LDA+SOC run on Sr3Mg2Cu2As4 (space group P-3m1) finished: formation energy = -0.91 eV/atom